DFT results

| Formula | Space group | Functional | E_f [eV per atom] |
|---|---|---|---|
| Sr2Ni3PtSb4 | P-4m2 | DFT-r2SCAN | -0.6 |
| Ba4GaBi8 | Pmm2, no. 25 | r2SCAN+rVV10 | -0.7 |
| Na4LiFeF8 | Cmmm | r2SCAN+U | -2.9 |
| Li2AgBr2Cl | Cmc21, no. 36 | r2SCAN+rVV10 | -1.4 |
| TaMn3Pt12 | P4/mmm, no. 123 | DFT-r2SCAN | -0.6 |
| Ce5Tl3 | I4/mcm, no. 140 | DFT-r2SCAN | -0.4 |
| Mg6Sn3Bi | Cmc21, no. 36 | DFT-r2SCAN | -0.1 |
| V3MnPd12 | P4/mmm, no. 123 | DFT-r2SCAN | -0.3 |
| Ba2CuPuO6 | I4/m | r2SCAN+U | -2.6 |
| Sc5Ru4Pd | P4/mmm, no. 123 | DFT-r2SCAN | -0.7 |
| LiAgP2S6 | C2/c, no. 15 | DFT-r2SCAN | -0.4 |
| Rh5CuZn2B2 | P4/mbm | DFT-r2SCAN | -0.3 |
| ScHfAu6 | C2/m | DFT-r2SCAN | -0.5 |
| ZrRuIrSn | I-4m2, no. 119 | DFT-r2SCAN | -0.6 |
| Rb2WI2Br4 | I4/mmm, no. 139 | r2SCAN+U+rVV10 | -1.1 |
| SrMg3Ir2 | P6/mmm, no. 191 | DFT-r2SCAN | -0.3 |
| LiAgMn2Cl6 | R3, no. 146 | r2SCAN+U | -1.5 |
| Mg14ZrAl | Amm2, no. 38 | DFT-r2SCAN | 0.0 |
| Gd6H2C3O | C2/m, no. 12 | DFT-r2SCAN | -0.9 |
| BaLaMg4 | F-43m | DFT-r2SCAN | -0.1 |
| La3MgZn8 | R3m | DFT-r2SCAN | -0.3 |
| Co13Ni2 | P-1, no. 2 | DFT-r2SCAN | 0.0 |
| C17H16N4S | P-1, no. 2 | r2SCAN+rVV10 | 0.0 |
| LaZrN2 | R-3m | DFT-r2SCAN | -1.8 |
| NiRh3Al4 | P4/mmm, no. 123 | DFT-r2SCAN | -1.0 |
| K4TcO4 | C2/m | DFT-r2SCAN | -1.5 |
| C8H14Cl2Cu2N4S2 | P21/c, no. 14 | r2SCAN+rVV10 | -0.2 |
| LuRu2Si2 | I4/mmm, no. 139 | DFT-r2SCAN | -0.9 |
| SrNi2V2O8 | R-3, no. 148 | r2SCAN+U | -2.3 |
| Ba2Ag3SnSb4 | P-4m2 | r2SCAN+rVV10 | -0.5 |
| AgC12N2H8Cl | C2, no. 5 | r2SCAN+rVV10 | 0.0 |
| MoRu3Si2 | P4/mmm, no. 123 | DFT-r2SCAN | -0.5 |